{"compound": "Mn on the Ni site at the (110) twin boundary in MnP-type NiSi", "system": "1.47 solute atoms/nm²", "method": "DFT-r2SCAN", "remark": "not checked against measurements", "energy of segregation from the same kind of site in bulk NiSi to the most stable site (negative if bound) [eV]": -0.14}